First-principles data

Formula & Symmetry & Case & Functional & Remark & Result \\
\hline
e + BCl2I → I + BCl2+ + 2e (dissociative ionization, gas phase) & - & - & PBE0-D3(BJ)//ωB97X-D3(BJ) & not checked against measurements & thermochemical threshold energy at 0 K 10.85 eV \\
zincblende AlSb & - & Na replacing Al (Na_Al), dopant-favourable growth limit, (Δμ_Na, Δμ_Al) = (-0.88, -0.48) eV with respect to the elements & r²SCAN+rVV10 with HSE06 band edges & the defect may not keep this charge in a larger cell; not checked against measurements & formation energy with Fermi level at valence band top (charge +1) 2.65 eV \\
Cu-Al compound CuAl2 & I4/mcm & Mn replacing Cu (Mn_Cu) & r²SCAN + defect scattering theory & not checked against measurements; it's magnetic in only some functionals & residual resistivity in the dilute limit (averaged over directions) 7.38 μΩ cm per at.%; residual resistivity in the dilute limit (along a) 7.45 μΩ cm per at.%; residual resistivity in the dilute limit (along c) 7.26 μΩ cm per at.% \\
gas-phase reaction SiF2I2 → SiF2I + I & - & - & optB88-vdW//PBE0-D3(BJ) & - & reaction enthalpy at 298 K 285.4 kJ/mol \\
PSG with a 1:8 P:Si atomic ratio (modeled as Si32P4O74) & - & one H2O molecule, at one cell's limiting aperture, a ring window of 8 Si, 1 P and 9 O atoms, centered 2.15 Å from the closest atom of the undeformed glass, nearest contact H–O 1.78 Å & transition-state theory on r²SCAN+rVV10 & not checked against measurements; the glass is a bond-switching model; may hold only below about 10^4 Pa; uncertain by an order of magnitude or more; a real film may be far more permeable & log10 of the permeability in mol/(m s Pa) (that cell's, dilute gas, 25 °C) -19.3 \\
hydrogen-covered silicon (001)-2×1 surface with its in-plane lattice parameter changed by +1.5% & - & reaction Ge2H6(g) + H* → GeH3* + GeH4(g) (exchange with a surface group; the molecule's Ge atom gives one of its own H atoms to the leaving group, and takes the surface's) at a surface Si atom, 2.44 nm² simulation cell & ωB97M-V//r²SCAN+rVV10 & not checked against measurements & activation barrier (from the adsorbed state) 1.84 eV; transition-state energy (relative to the separated reactants) 1.32 eV; reverse barrier (from the adsorbed products) 1.78 eV; overall barrier (largest rise from any state to a later one, desorption included) 1.84 eV \\
conversion of the ring species cyclo[C(CH2)CHCHCHCH]* to cyclo[C(CH)CHCHCHCH]* with release of H* onto Rh(111) & - & - & harmonic transition-state theory on RPBE//rev-vdW-DF2 & - & log10 of the forward rate constant in s⁻¹ (200 °C) 2.9; log10 of the forward rate constant in s⁻¹ (300 °C) 4.7; log10 of the forward rate constant in s⁻¹ (400 °C) 5.9; log10 of the backward rate constant in s⁻¹ (300 °C, per site at unit coverages) 8.7; log10 of the reaction probability per collision from the gas (300 °C) 0.0 \\
InP & F-43m & cleavage through a sheet of interstitial H in the (110) plane, 4.05 H per nm² or 1 per primitive cell of the plane, neutral cell, cut between atomic planes 2.09 Å apart, with In and P outermost on both sides & PBEsol on rescaled r²SCAN geometries & not checked against measurements; may be of another magnetic state & change in the relaxed work of separation per H atom (its segregation energy from the crystal to the new surface, negative if it embrittles) -1.00 eV; relative change in the relaxed work of separation (from the pure crystal's) -47.6 %; relaxed work of separation (both faces together) 0.725 J/m² \\
W2N (tungsten nitride) & I41/amd & randomly placed Si atoms on W sites, concentration 9% on the tungsten sublattice, 6.2 per 100 sites overall & DFT-PBEsol & many defects may have changed form on relaxing & root-mean-square displacement of the atoms from their lattice sites 0.21 Å; largest principal strain against the perfect crystal at equal volume (in any cell, uncertain by up to 2 points) 1.2 % \\
the gas-phase reaction TiCl(NMe2)3 → Ti(NMe2)3 + Cl & - & - & a collision-limit estimate on CCSD(T)//PBE0-D3(BJ) & not checked against measurements & log10 of an upper bound on the high-pressure rate constant in s⁻¹ (200 °C) -36.7; log10 of an upper bound on the high-pressure rate constant in s⁻¹ (300 °C) -27.3; log10 of an upper bound on the high-pressure rate constant in s⁻¹ (400 °C) -20.7 \\
a Si dangling bond (backed by three N) with Sb in place of the Si near the interface of SiO2 on Si3N4 & - & 6.8 Å into the amorphous Si3N4 from interface 1 & HISS & one site in one model; a metastable level in HSE06; the same calculation in HSE06 missed its lab check & transition level above valence band of amorphous Si3N4 (0/-1) 3.61 eV \\
gas-phase dissociative electron attachment e⁻ + GaMe(OSiH3) → Ga(OSiH3) + CH3⁻ & - & - & PBE0-D3(BJ)//ωB97X-D3(BJ) & not checked against measurements & thermochemical threshold energy at 0 K 0.91 eV \\
clean (010) face of orthorhombic NiSi (Pnma, shortest axis b) & - & surface Si atom (bonded to 4 Ni and Si, and to I of the adsorbate; level with the adsorbate-free surface's top heavy atom; one of 2 alike) beside reacted SiI4 (split into I2Si (on Ni and Si) and 2 × I (on Ni and Si)), 0.89 nm⁻² coverage & r²SCAN on r²SCAN+rVV10 geometries & the thin slab distorts; the surface is metastable, as it has a lower form; other products may be lower & Bader charge of Si (ground state) 0.55 e; Bader charge of Si (with the core hole, counting its charge) -0.23 e; range of the initial-state Si 2p3/2 shifts over the like atoms (highest less lowest) 0.10 eV \\
Y-doped layered hexagonal GaN (16.7% of cation sites, layers held flat) & - & lattice-matched in plane to wurtzite (0001), biaxially strained by 0%, one SQS supercell (Ga40Y8N48) & r²SCAN+rVV10 & - & volume per cation site 23.99 Å³; c/a ratio 1.564; mean in-plane stress (positive if tensile) -15.0 GPa \\
gaseous SiEt3 & - & name: triethylsilicon & B2GP-PLYP-D3(BJ)//ωB97X-D3(BJ) & not checked against measurements & vertical ionization energy 6.99 eV; adiabatic ionization energy 5.95 eV; vertical electron affinity 0.29 eV; anion vertical detachment energy 1.44 eV \\
SnO2 (P42/mnm) with W on 6.25% of the Sn sites (1.7×10²¹ cm⁻³) & - & periodic array of neutral dopants, at the undoped r2SCAN lattice, no spin-orbit coupling & HSE06 on r²SCAN geometries & not checked against measurements; dopant states pin the Fermi level, so the carrier count is an estimate & share of the conduction band edge on W 3.6 %; spin splitting of the conduction band edge (minority minus majority) 0.003 eV \\
4H-SiC & P63mc & Be on C's site, 4H polytype, quasi-cubic (k) C site, charge +4, Be relaxed off the site, like an interstitial beside a vacancy, no free-carrier scattering, 1e20 defects/cm³, averaged over directions & r²SCAN + T-matrix and Boltzmann transport & this method missed its lab check on dopants that give free carriers; the defect's scattering is probably a little low & lattice thermal conductivity at 300 K (free paths limited by boundaries to 20 nm) 22.7 W/(m K); lattice thermal conductivity at 300 K (free paths limited by boundaries to 100 nm) 45.3 W/(m K); lattice thermal conductivity at 300 K (free paths limited by boundaries to 1000 nm) 83.3 W/(m K) \\
ZrCl2 + NH2 dissociation channel of the isolated ZrCl2(NH2) molecule & - & - & B2GP-PLYP-D3(BJ)//ωB97X-D3(BJ) & not checked against measurements & bond dissociation energy at 0 K 4.56 eV \\
the reaction CHCHO* → HCO* + CH* on Ru(10-15) & - & - & optB88-vdW//rev-vdW-DF2 & not checked against measurements & reaction energy (each species adsorbed separately) -0.28 eV \\
CH3CCC(CH3)O/Mo(110) & - & - & rev-vdW-DF2 & - & zero-point energy change on adsorption 0 eV; net Bader charge on the adsorbate -1.67 e; work function change on adsorption (one adsorbate per 1.12 nm²) -0.64 eV; highest harmonic wavenumber of the adsorbate 3025 cm-1 \\
CH2CHCCH adsorbed on Si-terminated hexagonal MoSi2(10-11) & - & - & optB88-vdW//rev-vdW-DF2 & the same calculation in rev-vdW-DF2 missed its lab check on binding energies & harmonic free energy of adsorption at 10 Pa (200 °C) -1.83 eV; harmonic free energy of adsorption at 10 Pa (300 °C) -1.51 eV; harmonic free energy of adsorption at 10 Pa (400 °C) -1.19 eV \\
gas-phase reaction Ge(SiH3)Cl3 → GeCl3 + SiH3 & - & - & ωB97M(2)//PBE0-D3(BJ) & - & bond dissociation enthalpy at 298 K 301.6 kJ/mol \\
Mo substituted at the Cu position in non-crystalline Cu50Zr50 & - & averaged over sites & DFT-r2SCAN & a learned potential made the glass & Bader charge of Mo -1.54 e; Bader volume of Mo 23.8 Å³; magnetic moment of Mo 0.0 μB; distance from Mo to its nearest atom 2.56 Å \\
gaseous SiH2I⁻ & - & singlet, anion of: iodosilyl radical & ωB97X-D3(BJ) & - & harmonic wavenumber (mode 1 of 6 in ascending order) 269 cm-1; harmonic wavenumber (mode 2 of 6 in ascending order) 646 cm-1; harmonic wavenumber (mode 3 of 6 in ascending order) 687 cm-1; harmonic wavenumber (mode 4 of 6 in ascending order) 982 cm-1; harmonic wavenumber (mode 5 of 6 in ascending order) 1981 cm-1; harmonic wavenumber (mode 6 of 6 in ascending order) 1990 cm-1 \\
dissociative electron ionization of gaseous Co(SiH3)(CO)3 to CO, rearranged Co(SiH3)(CO)2⁺ and 2e⁻ & - & - & PBE0-D3(BJ)//ωB97X-D3(BJ) & not checked against measurements; the double hybrid and the other functionals disagree & thermochemical threshold energy at 0 K 8.63 eV \\
the reaction HCl* + O* → OH* + Cl* on Ru/Si-terminated CsCl-type RuSi(110) & - & - & r²SCAN+rVV10//rev-vdW-DF2 & the same calculation in rev-vdW-DF2 missed its lab check & activation barrier from the separately adsorbed reactants 0.09 eV \\
the reaction C2H4* → CH2CH* + H* on Si-terminated IrSi(011) (axes b < a < c) & - & - & rev-vdW-DF2 & not checked against measurements & reaction energy (each species adsorbed separately) 0.15 eV \\
gaseous Pt(CO)2(NCMe) & - & name: (acetonitrile)dicarbonylplatinum & ωB97M-V without VV10//ωB97X-D3(BJ) & not checked against measurements & mean static electronic polarizability 15.1 Å³ \\
C & Fd-3m & diffusion of interstitial B, path: the lowest for long-range travel, charge +1 & DFT-HSE06 & - & migration barrier 0.49 eV \\
the reaction Al(N(CH3)2)2* + TiCpCl3* → Al(N(CH3)2)2Cl* + TiCpCl2* on Al-terminated γ-TiAl(110) & - & - & optB88-vdW//rev-vdW-DF2 & this method puts whole depositions too far uphill & reaction energy (each species adsorbed separately) -1.11 eV \\
single bismuth atom adsorbed on a suspended InSe monolayer & - & - & dielectric-dependent range-separated hybrid r²SCAN & such values missed their lab check & transition level above valence band (+1/0) 1.65 eV; transition level below conduction band (+1/0) 1.53 eV; transition level relative to the vacuum level (+1/0) -5.30 eV \\
Cu & Fm-3m & Ta-Cl pair (Ta on Cu's site and Cl on Cu's site), 108-site supercell, 4.01 Å apart, on lattice sites 3.57 Å apart, sharing no host neighbours & DFT-r2SCAN & this method missed its lab check on indium's pairs in Cu and Ag; the interaction reaches far, so further shells and periodic images may matter & binding energy (positive if they attract) -0.147 eV \\